Computed values

Electrons as charge carriers in Ba(C2H2O4)(C2O4)·2H2O (space group C2/c, no. 15) was studied in r²SCAN + SOC (remark: The electrons are so heavy that they may hop rather than move in bands, which the calculation assumes), where its peak τ-scaled power factor σS²/τ at 300 K equals 6.4 ×10¹⁰ W/(m K² s), its peak τ-scaled power factor σS²/τ at 600 K equals 5.1 ×10¹⁰ W/(m K² s) and its peak τ-scaled power factor σS²/τ at 900 K equals 3.9 ×10¹⁰ W/(m K² s).